With r2SCAN+rVV10, we obtain for Zn3Al2Sn3As8 (I-43m) a cell volume per atom of 24 Å³ per atom.
With r2SCAN+rVV10, we obtain for the (110) surface of NaLiZnGeO4 (I-4) a surface energy σ of 1.0 J/m2.
With r2SCAN with the RPA's correction, we obtain for HfScSi2 (Amm2, no. 38) a mean formation energy of a set of vacancies (RPA-corrected) of 2.17 eV.
With DFT (r2SCAN), we obtain for the (211) surface of TaMnCu6 (Fm-3m) a surface energy σ of 1.7 J/m2.
With DFT (r2SCAN), we obtain for a neutral O vacancy in Ba2ThTaO6 (I4/m) (O-rich) a defect formation enthalpy ΔHf of 6.3 eV.
With DFT (r2SCAN), we obtain for CsHf6NO11 (C2/c, no. 15) a density of 6.62 g/cm³, an E_hull (compound itself excluded from the hull) of 97 meV per atom and a cohesive energy of 7.30 eV per atom.
Calculations on Ba4O6Pb (R-3c, no. 167) with DFT (r2SCAN) yield a net spin moment of 0.0 Bohr magnetons per atom.
With hybrid DFT (HSE06), we obtain for Al2Ge3Mg3P8 (P-4, no. 81) a computed energy gap of 2.0 eV.
Calculations on the (21-31) facet of Be17Mg2 (R-3m, no. 166) with DFT (r2SCAN) yield a surface energy σ of 1.8 J/m2.
With r2SCAN+rVV10, we obtain for the (100) facet of BrInPb2Te2 (P2_1/m, no. 11) an ionization potential of 5.1 eV.
With DFT (r2SCAN), we obtain for the (114) facet of Mg5Si4Y6 (Immm, no. 71) a surface energy σ of 0.9 J/m2.
Calculations on O17S6 (P1, no. 1) with DFT (r2SCAN) yield a density of 2.32 g/cm³, an E_hull (compound itself excluded from the hull) of 22 meV per atom and a cohesive energy of 3.96 eV per atom.
With DFT (r2SCAN), we obtain for an interstitial hydrogen atom (H_i) in As4BeGa2Sn (I-42m, no. 121) a relaxation volume of one H interstitial of 9.0 Å³ and a change in total magnetization of the cell upon insertion of one H atom of 0.00 Bohr magnetons.
Calculations on CCr2V (Cmcm, no. 63) with DFT (r2SCAN) yield an elongation of the Wulff shape of 1.01, a flatness of the equilibrium crystal shape of 1.1, an area fraction of the dominant facet family in the Wulff shape of 21 %, an area-averaged γ of the equilibrium crystal shape (ECS) of 3.28 J/m2, a formation energy at a particle size of 5 nm of 0.147 eV per atom and a Wulff shape sphericity Ψ of 0.96.
Calculations on the (112) surface of NbNiSi (Pnma) (no spin) with DFT (r2SCAN) yield a surface energy σ of 2.5 J/m2.
Calculations on HfRhTe (P4/nmm, no. 129) with DFT (r2SCAN) yield an E_form of -0.7 eV per atom.